triclinic Ag3 Cs1 F6 (space group P1), Agᵢ⁰ center, 30-atom cell / r²SCAN+D3(BJ) (remark: doubtful: the moment doesn't fit the electron count, so bands are partly filled on this k-mesh) / total spin magnetic moment of the cell 2.715 μB / maximum local spin moment 0.514 μB
tetragonal Cl4 Cs2 I2 Mo1 (space group I4/mmm), v_Cl⁰ center, 36-atom cell / r²SCAN+rVV10 / total spin magnetic moment of the cell 9 μB / maximum local spin moment 1.893 μB
triclinic cobalt(II) pyroarsenate (space group P1), Fᵢ⁰ center, 33-atom cell / GGA-PBEsol (remark: not the ground state) / total spin magnetic moment of the cell 19 μB / maximum local spin moment 2.664 μB
monoclinic ordered Ga₁.₅Al₀.₅Se₀.₅Te₂.₅ (space group Cm), Sb_Se center, 1 in 5 / EV93 / total spin magnetic moment of the cell 1 μB / maximum local spin moment 0.327 μB
GeSiC2 (space group R3m), neutral Ge vacancy, 28-atom cell / DFT-LDA (remark: doubtful: the moment doesn't fit the electron count, so bands are partly filled on this k-mesh) / total spin magnetic moment of the cell 1.73 μB / maximum local spin moment 0.383 μB
orthorhombic Be1 Te2 Zn1 (space group Pmc2₁), Zn_Te⁰ center (site 1 of 2), 32-atom cell / r2SCAN meta-GGA / total spin magnetic moment of the cell 2 μB
orthorhombic distrontium stannate (space group Cmce), In_Sr center, 1 in 8 / DFT-LDA / total spin magnetic moment of the cell 0.944 μB / maximum local spin moment 0.409 μB
CuAu-ordered copper indium disulfide (space group P-4m2), Te_In center, 1 in 8 / GGA-PBEsol / total spin magnetic moment of the cell 1 μB / maximum local spin moment 0.212 μB
trigonal Br6 Ge1 Rb1 Sb1 (space group P312), Liᵢ⁰ center, 27-atom cell / HSE06 hybrid DFT / total spin magnetic moment of the cell 1 μB
hexagonal Be1 Na1 Sb1 (space group P6₃/mmc), Ge_Sb center, 1 in 8 / r2SCAN meta-GGA (remark: doubtful) / total spin magnetic moment of the cell 0.305 μB / maximum local spin moment 0.087 μB
monoclinic C2 Ca1 N2 S2 (space group C2/c), Y_Ca center, 25% Y / WC (remark: doubtful) / total spin magnetic moment of the cell 0.333 μB / maximum local spin moment 0.044 μB
rhombohedral Li1 Se2 V1 (space group R3m), Fe_V center, 1 in 7 / r2SCAN meta-GGA (remark: doubtful) / total spin magnetic moment of the cell 5 μB / maximum local spin moment 3.680 μB
cubic Ba1 Hf1 Na1 Nb1 O6 (space group F-43m), W_Nb center, 1 in 4 / GGA-PBEsol (remark: doubtful: two programs disagree under PBEsol) / total spin magnetic moment of the cell 0.325 μB
zinc-blende ZnTe, Co_Zn center, 1 in 27 / r2SCAN meta-GGA / total spin magnetic moment of the cell 3 μB / maximum local spin moment 2.349 μB
orthorhombic ordered Mg₀.₇₅Cd₀.₂₅O (space group Pmn2₁), Cu_Cd center, 1 in 4 / r2SCAN meta-GGA / total spin magnetic moment of the cell 1 μB / maximum local spin moment 0.696 μB
trigonal ordered In₀.₅Ga₀.₅P₀.₃₇₅As₀.₆₂₅ (space group P3m1), In_As⁰ center (site 3 of 5), 48-atom cell / r2SCAN meta-GGA (remark: doubtful) / total spin magnetic moment of the cell 0.248 μB / maximum local spin moment 0.025 μB